First-principles data

With GGA-PBE, we obtain for ordered Ga₀.₅Al₀.₅P₀.₇₅As₀.₂₅ (space group Amm2, orthorhombic) (+2.4% uniaxial strain along [010]) a theoretical bandgap energy of 1.21 eV.